DFT results

compound; symmetry; case; theory; result
MnAlSi; P4/nmm; (112) surface; DFT-r2SCAN; work function 4.58 eV
Ba3In2O5Cl2; I4/mmm; -; DFT-HSE06; calculated electronic band gap 2.92 eV
Mo4SiB4; P-4m2; -; DFT-r2SCAN; magnetic moment 0.00 μB per atom
CsAsSe2; P21/c; -; DFT-HSE06; "calculated smallest direct gap 2.35 eV; calculated energy gap including spin-orbit interaction 2.31 eV"
Ag20Ge10OS20; P-1; -; DFT-HSE06; "calculated energy gap including spin-orbit interaction 1.46 eV; mass density 5.13 g cm⁻³; formation energy ΔE_cp relative to the most competing phases 12 meV atom⁻¹"
Sn2MoBa12SbP12; P1; -; r2SCAN+rVV10; volume 30.9 Å³ per atom
D022 tantalum trialuminide; -; (001) surface; DFT-r2SCAN; γ_surf 2.22 J m⁻²
pentatungsten trisilicide (W5Si3); P4/nmm; -; DFT (LDA); "shear modulus 175 GPa; modulus of elasticity 435 GPa"
BaPbAl4O14B4; P21/m; -; DFT-r2SCAN; "mass density 3.96 g cm⁻³; E_coh 6.31 eV atom⁻¹"
tetragonal strontium titanate; I4/mcm; -; DFT-r2SCAN; magnetic moment 0.00 μB per atom
Zr4GeTa2O14; C2/c; -; DFT-r2SCAN; enthalpy of formation -3.27 eV atom⁻¹
SnGaScSrBaO3; P4/nmm; -; DFT-PBEsol; magnetic moment 0.00 μB per atom
BeSi4O9; C2; -; DFT-r2SCAN; enthalpy of formation -3.00 eV atom⁻¹
C3F4; Pbcn; (010) surface; r2SCAN+rVV10; γ_surf 0.19 J m⁻²
Zr3As; P42/n; (111) surface; DFT-r2SCAN; work function 3.66 eV
SnZnSbP; Cc; -; r2SCAN+rVV10; magnetic moment 0.00 μB per atom